Calculated properties

Formula, Case, Theory, Remark, Result
P2O5-SiO2 glass with an atomic ratio Si:P of 8:1 (model composition Si32P4O74), "reaction P-O + HF → P-F + H-O of one molecule with one P-O bond, one scissile bond of 1.58 Å selected for a low-lying transition state, with 4 O around the target P and 2 P around the leaving O, whose other bond is at 132° to it", PBE0-D3(BJ) on r2SCAN+rVV10 geometries, the glass is a bond-switching model, theoretical band gap at Γ of the host cell before the molecule is added 7.79 eV; theoretical Γ–Γ gap of the periodic cell in the product configuration 7.67 eV
hydrogenated amorphous silicon carbonitride (SiCN:H) with 39% H (modelled as Si36N22C28H54), "reaction Si-H + H2O → Si-OH + H2 of one molecule with one Si-H bond, at one 1.5 Å bond picked as typical, with the attacked Si bonded to 1 H, 1 N and 2 C, and the leaving H to 1 Si", PBE0-D3(BJ) on r2SCAN+rVV10 geometries, the glass is a bond-switching model, theoretical band gap at Γ of the host cell before the molecule is added 5.49 eV; theoretical Γ-point band gap of the supercell in the pre-reaction complex 5.50 eV; theoretical transition-state band gap at Γ 5.52 eV; theoretical Γ–Γ gap of the periodic cell in the product configuration 5.52 eV
organosilicate glass (SiCOH) with two methyl groups to three Si (modelled as Si27C18O45H54), "reaction Si-O + HF → Si-F + H-O of one molecule with one Si-O bond, at one 1.61 Å bond picked as typical, with the attacked Si bonded to 4 O, and the leaving O to 2 Si at an angle of 145° to the bond", PBE0-D3(BJ) on r2SCAN+rVV10 geometries, the glass is a bond-switching model, theoretical band gap at Γ of the host cell before the molecule is added 7.88 eV; theoretical Γ-point band gap of the supercell in the pre-reaction complex 7.93 eV; theoretical Γ–Γ gap of the periodic cell in the product configuration 7.86 eV
a-SiBCN containing 8 at.% H (Si28B24N54C8H10 cell), "reaction B-N + H2 → B-H + H-N of one molecule with one B-N bond, single site chosen for low TS energy: bond length 1.46 Å, attacked B bound to 1 N and 2 C, leaving N bound to 1 B and 2 Si at 98° and 130° to the reacting bond", PBE0-D3(BJ) on r2SCAN+rVV10 geometries, the glass is a bond-switching model; this glass's gap and easiest reactions may be those of defects, theoretical band gap at Γ of the host cell before the molecule is added 3.82 eV; theoretical Γ-point band gap of the supercell in the pre-reaction complex 3.82 eV
Ta2O5 with an amorphous structure, "reaction Ta-O + HF → Ta-F + H-O of one molecule with one Ta-O bond, single typical site: bond length 1.9 Å, Ta under attack with 6 O neighbors, departing O with 3 Ta neighbors and angles to the bond of 125° and 140°", PBE0-D3(BJ) on r2SCAN+rVV10 geometries, a learned potential made the glass, theoretical band gap at Γ of the host cell before the molecule is added 5.52 eV
a-SiC:H with 42 at.% H (modeled as Si40C44H60), "reaction Si-H + H2O → Si-OH + H2 of one molecule with one Si-H bond, one bond (1.48 Å) selected as representative, nearest neighbors of the attacked Si: H 1.48 Å, C 1.87 Å, C 1.89 Å, C 1.90 Å, leaving H bonded to 1 Si", r2SCAN+rVV10, the glass is a bond-switching model, theoretical band gap at Γ of the host cell before the molecule is added 3.16 eV; theoretical Γ-point band gap of the supercell in the pre-reaction complex 3.15 eV; theoretical transition-state band gap at Γ 2.56 eV; theoretical Γ–Γ gap of the periodic cell in the product configuration 3.17 eV
amorphous SiO2 with one OH group per six Si atoms (Si36O75H6 model), "reaction Si-O + HF → Si-F + H-O of one molecule with one Si-O bond, one typical bond, r = 1.61 Å, θ(Si–O–Si) = 156°, nearest neighbors of attacked Si: 4 O, of leaving O: 2 Si", PBE0-D3(BJ) on r2SCAN+rVV10 geometries, the glass is a bond-switching model; the attacked bond doesn't fully break, theoretical transition-state band gap at Γ 8.11 eV; theoretical Γ–Γ gap of the periodic cell in the product configuration 8.05 eV